First-principles data

Within r2SCAN meta-GGA, GaZn<sub>3</sub>Sc<sub>4</sub> (No. 166) is found to have a resistivity × MFP, worst axis of 14.8 ×10⁻¹⁶ Ω m².
Cr<sub>2</sub>ThGe<sub>2</sub> (No. 139) was studied in r2SCAN meta-GGA, where its resistivity × MFP, worst axis equals 38.3 ×10⁻¹⁶ Ω m².
Within r2SCAN meta-GGA, HoCuP2 (P4/nmm) is found to have a resistivity × MFP, worst axis of 276 ×10⁻¹⁶ Ω m².
Al<sub>2</sub>AuIr<sub>2</sub>FeTi<sub>2</sub> (No. 115) was studied in r2SCAN meta-GGA, where its resistivity × MFP, worst axis equals 17.0 ×10⁻¹⁶ Ω m².
Al<sub>2</sub>Pt<sub>9</sub>Y (No. 123) was studied in r2SCAN meta-GGA, where its resistivity × MFP, worst axis equals 22.6 ×10⁻¹⁶ Ω m².
Within r2SCAN meta-GGA, AlHoGe (No. 63) is found to have a resistivity × MFP, worst axis of 29.4 ×10⁻¹⁶ Ω m².
Within r2SCAN meta-GGA, Sn<sub>4</sub>Pd<sub>2</sub>Rh (No. 12) is found to have a resistivity × MFP, worst axis of 26.9 ×10⁻¹⁶ Ω m².
Mn<sub>2</sub>Te<sub>3</sub> (No. 12) was studied in r2SCAN+rVV10, where its resistivity × MFP, worst axis equals 42.6 ×10⁻¹⁶ Ω m² and its degree of spin polarization of the current equals 99 %.
Zn<sub>4</sub>Ni<sub>5</sub>W (No. 123) was studied in r2SCAN meta-GGA, where its resistivity × MFP, worst axis equals 12.1 ×10⁻¹⁶ Ω m².
Within r2SCAN meta-GGA, Pt<sub>2</sub>TiCa (No. 123) is found to have a resistivity × MFP, worst axis of 16.7 ×10⁻¹⁶ Ω m².
Within r2SCAN+rVV10, ordered Sr<sub>0.5</sub>Ca<sub>0.5</sub>LaSe<sub>2</sub> (No. 10) is found to have a resistivity × MFP, worst axis of 28.1 ×10⁻¹⁶ Ω m².
Within r2SCAN meta-GGA, V<sub>4</sub>GeC<sub>2</sub> (No. 166) is found to have a resistivity × MFP, worst axis of 20.0 ×10⁻¹⁶ Ω m² and a degree of spin polarization of the current of -15 %.